DFT results

zinc-blende AlAs (F-43m), Mn on Al's site, in its lowest form at each charge | DD-r2SCAN (remark: not checked against measurements) | isotropic principal value of the elastic dipole (positive if it expands the crystal) (charge -1, Fermi level at the valence band top): 2.7 eV
zinc-blende gallium monophosphide (F-43m, #216), Zn_i defect, in the energetically most favorable arrangement on its migration route | DFT-PBEsol (remark: not checked against measurements) | isotropic principal value of the elastic dipole (positive if it expands the crystal) (charge +2, Fermi level at the valence band top): 9.0 eV
cubic BAs (F-43m), Ge on B's site, in its lowest form at each charge | DD-r2SCAN (remark: not checked against measurements) | isotropic principal value of the elastic dipole (positive if it expands the crystal) (charge +1, Fermi level at the valence band top): 14.6 eV
rock-salt titanium(IV) carbide, Y_Ti defect | DFT-PBEsol (remark: not checked against measurements) | isotropic principal value of the elastic dipole (positive if it expands the crystal): 17.1 eV
sphalerite (zinc monosulfide), Pb_Zn defect, most stable configuration of each charge state | DFT-HSE06 (remark: not checked against measurements) | isotropic principal value of the elastic dipole (positive if it expands the crystal) (charge +1, Fermi level at the valence band top): 10.3 eV
zincblende GaAs, Tc at the Ga position, ground-state configuration in each charge state | DFT-HSE06 | isotropic principal value of the elastic dipole (positive if it expands the crystal) (charge 0): -1.0 eV